DFT results

According to TASK on r2SCAN geometries, hexagonal SiC (4H, P6₃mc) with 1.3×10²¹ V atoms/cm³ occupying 2.78% of the C positions (neutral dopants in a periodic supercell, hexagonal site with 4 Si neighbours, lattice fixed at the undoped host's r2SCAN values, site symmetry m, without spin-orbit coupling) (remark: not checked against measurements; another form is close in energy, and other methods may prefer it) has a calculated mean energy of the third-lowest minority-spin impurity band in the gap (above the valence band edge) of 1.99 eV, a calculated bottom of the third-lowest minority-spin impurity band in the gap (above the valence band edge) of 1.91 eV, a calculated top of the third-lowest minority-spin impurity band in the gap (above the valence band edge) of 2.04 eV, a filling of the third-lowest minority-spin impurity band in the gap of 100 %, a share on V of the third-lowest minority-spin impurity band in the gap of 59 % and a share on V's neighbors of the third-lowest minority-spin impurity band in the gap of 14 %.